First-principles data

The (001) facet of Au₄Cu₂Zn₃ (C2/m) (11.8 Å slab) was studied in BEEF-vdW, where its calculated bandgap energy equals 0.0 eV. Within r2SCAN meta-GGA, the (100) facet of UPb₂ (Cmmm) (6.7 Å slab) is found to have a calculated bandgap energy of 0.0 eV. Within HSE06 hybrid DFT, the (110) facet of lutetium pyrogermanate (C2/m) (16.1 Å slab) is found to have a calculated bandgap energy of 5.3 eV. The (110) facet of RbK₂H₂F (I4/mmm) (11.2 Å slab) was studied in r2SCAN meta-GGA, where its calculated bandgap energy equals 3.4 eV. Within DFT-LDA, the (0001) surface of MgIn6Sn2 (P-3m1) (9.9 Å film) is found to have a calculated bandgap energy of 0.0 eV. The (001) surface of Ba2GeO4 (I4/mmm) (12.9 Å film) was studied in HSEsol, where its calculated bandgap energy equals 3.3 eV. Within DFT-LDA, the (001) facet of RuPd₂NiGe₂ (P4₂/nmc) (6.4 Å slab) is found to have a calculated bandgap energy of 0.0 eV. Within HSE03, the (001) surface of SrSeO4 (I41/a) (9.1 Å film) is found to have a calculated bandgap energy of 5.5 eV.